Simulation summary

NiAl (space group Pm-3m), free-standing 0.61 nm thick (110) film, 3 atomic layers by r2SCAN -> N(E_F) 0.492 states/(eV atom)